DFT results

HISS run on Rb2NiBr5 in I4mm, (100) surface, 7.4 Å film finished: calculated band gap = 1.33 eV
r2SCAN+D3(BJ) run on In1 O3 Sb1 in R-3, isolated sheet, 1-layer finished: mean distance to the nearest neighbour = 2.014 Å, height between the outermost atoms = 4.227 Å, lattice constant a = 5.364 Å